cesium bismuth molybdate in #13
functional: HSE06
calculated bandgap: 3.5 eV

Na2Er2B2SeO10 in #14
functional: HSE06
remark: 4f levels left out
calculated bandgap: 4.4 eV

Ni3InGa2 in P6/mmm, (0001) surface, no spin
functional: PBEsol
workfunction: 4.3 eV

AuCu3-type PuPb3
functional: r2SCAN, with independent particles
film extinction coefficient at 365 nm: 3.15
film refractive index at 365 nm: 1.63

η-W4Ni2C
functional: r2SCAN
rms electron velocity at the Fermi level: 3.42 10⁵ m/s
plasma energy along the a direction: 3.58 eV
ω_p,b: 3.58 eV
c-axis plasma energy ħω_p: 3.58 eV

Sc4TaN5 in #87
functional: PBEsol
phonon-limited electrical resistivity at 300 K in the lowest-resistivity direction: 17.26 μΩ cm
ratio of the largest to the smallest principal resistivity: 1.03
resistivity due to phonon scattering at 77 K, calculated with Ziman's formula: 1.41 μΩ cm
temperature coefficient of the phonon-limited resistivity at 300 K: 0.471 % per K
electron momentum relaxation time at 300 K (Drude model): 10.1 fs
plasma frequency (PBEsol): 5.26 eV

Cu2CdSiTeSe3 in #8
functional: HSE06
calculated bandgap: 1.4 eV

Rb2AlF5 in P4/mmm
functional: HSE06
calculated bandgap: 8.3 eV

Hf2MoAl3 in #194
functional: r2SCAN
G-modulus: 91 GPa
E: 224 GPa

Mg2HgZn2Se5 in #5, temperature: 900, bands: hse06, carriers: electrons, doping: 19
functional: AMSET without the carriers' screening of phonons (r2SCAN's bands fitted to HSE06's, with spin-orbit coupling)
Seebeck coefficient calculated with AMSET at 900 K and an electron concentration of 10¹⁹ cm⁻³: -223 uV/K
maximum n-type power factor at 900 K (AMSET): 3.7 μW/(cm K²)
maximum n-type power factor along the best axis at 900 K (AMSET): 3.8 μW/(cm K²)
n-type power factor anisotropy at 900 K (AMSET, best-axis peak over worst-axis value at the same doping): 1.0
peak dimensionless figure of merit for electron carriers at 900 K with an assumed phonon thermal conductivity κ_ph: 0.27

Sc3GaO in #221
functional: r2SCAN
bulk modulus: 113 GPa

MgZrI6 in P-31c
functional: r2SCAN+rVV10
CB to CB+1 separation ΔE at the CBM k-point: 0.04 eV
minimum VB1–VB2 splitting over states near the VBM: 0.00 eV
smallest principal effective mass of holes: 0.69 m₀
largest principal effective mass of holes: 2.14 m₀
abs(E_v↑ − E_v↓): 0.00 eV
energy separation to the next band at the valence band maximum: 0.04 eV

SrYScTe4 in Pnma
functional: r2SCAN with independent particles and HSE06's gap
polarization anisotropy of the absorption onset: 0.20 eV
high-frequency dielectric constant ε_∞ in the independent-particle approximation: 8.14
maximum theoretical power conversion efficiency (PCE) of a solar absorber layer 500 nm thick: 16.9 %
optical absorption coefficient α at 589 nm: 3.66 per μm

Mn14FeGa in #65, (001) slab
functional: r2SCAN
γ_surf: 1.6 J/m²

CaCuGe2O6 in C2/c
functional: r2SCAN+U
density ρ: 4.79 g/cm³
E_hull (compound itself excluded from the hull): 34 meV atom⁻¹

FeCo2Ni8 in #12
functional: r2SCAN
magnetization M: 1.1 μB/atom

CaAg2 in Imma, (121) surface
functional: r2SCAN
γ_surf: 0.7 J/m²

Cu2ZnGeTe2S2 in #5, (100) slab
functional: r2SCAN
remark: may be polar
γ_surf: 0.7 J/m²

beta-selenium dioxide in #26
functional: HSE06
calculated direct band gap: 5.45 eV
calculated E_g^SOC: 5.17 eV

chalcopyrite ZnGeP2 in I-42d, (100) surface
functional: r2SCAN
γ_surf: 1.0 J/m²

Tb3Co2Ge3 in #63, wavelength: 633, thickness: 10
functional: r2SCAN, from the optical spectrum
Drude plasma energy ħω_p: 1.92 eV

LiCl in P63mc
functional: HSE06
calculated bandgap: 7.3 eV
experimental value: LiCl (NaCl structure, Fm-3m): band gap = 9.4 eV

Sr2Cd15Sn2 in R-3m
functional: r2SCAN
enthalpy of formation: -0.2 eV per atom

In2Ga in #12, (310) slab
functional: r2SCAN+rVV10
remark: perhaps lowered by a distortion
γ_surf: 0.5 J/m²